Calculated properties

[DFT (r2SCAN)] CsH2PO3Se (Cm): ΔH_f = -1.6 eV/atom
[hybrid DFT (HSE06)] monoclinic Tl₄Sb₂S₅ (Cm): computed E_g^dir = 1.78 eV, computed E_g (with SOC) = 1.29 eV, computed SOC-corrected minimum direct gap = 1.58 eV
[DFT (r2SCAN)] tetragonal UPS (P4/nmm): elastic constant C11 = 177 GPa, elastic constant C12 = 63.0 GPa, elastic constant C13 = 53.1 GPa, elastic constant C33 = 150 GPa, elastic constant C44 = 54.9 GPa, elastic constant C66 = 78.4 GPa
[DFT (r2SCAN)] rhombohedral PuCa₃O₆ (R3̄): effective mass of holes in the a–b plane = 20 mₑ, hole mass parallel to the c-axis = 23 mₑ
[DFT (r2SCAN)] Bi3AlMo2O12 (C2/c): bulk elastic modulus = 85 GPa
[r2SCAN+rVV10] La2Sc2CBi2 (I4/mmm): number of electrons in occupied 5d states per La atom = 2.2, number of electrons in occupied 4f states per La atom = 0.2, centroid of the occupied La 4f PDOS (E_F = 0) = -1.91 eV, number of electrons in occupied 3d states per Sc atom = 1.7, centroid of the occupied Sc 3d PDOS (E_F = 0) = -2.40 eV, number of electrons in occupied 2p states per C atom = 3.4
[r2SCAN+rVV10] tetragonal SrSbTe₂F (P4/nmm): average Bader volume per Sr atom = 18.0 Å^3, average Bader volume per Sb atom = 26.4 Å^3, average Bader volume per Te atom = 41.1 Å^3, average Bader volume per F atom = 14.4 Å^3
[DFT (r2SCAN)] tetragonal Al₂Cu₄La (I4/mmm): number of electrons in occupied 5d states per La atom = 2.7, centroid of the occupied La 5d PDOS (E_F = 0) = -2.76 eV, number of electrons in occupied 4f states per La atom = 0.2, centroid of the occupied La 4f PDOS (E_F = 0) = -2.29 eV, number of electrons in occupied 3d states per Cu atom = 9.7, centroid of the occupied Cu 3d PDOS (E_F = 0) = -3.37 eV